Compound & Space group & System & Functional & Result & measured \\
\hline
tetragonal Nb-Ni-In compound NbNi12In3 & P4/mmm, no. 123 & - & GGA-PBE & largest spin moment on one atom 0.260 μB & - \\
trigonal hafnium zirconium tin oxide (HfZrSnO6) & P3m1, no. 156 & - & GGA-PBEsol & mean electron effective mass 0.70 electron masses & - \\
fluorite PrO2 & - & P = 12 GPa & HSE03 & largest spin moment on one atom 1.218 μB & PrO2 (Fm-3m) at ambient pressure: ordered moment 0.6 μB (for Pr, low temperature, approximate value) \\
stannite copper manganese tin sulfide & I-42m, no. 121 & +1% (110) biaxial strain & MACE-MPA-0 (machine-learned potential) & volume 20.8 Å³ per atom & - \\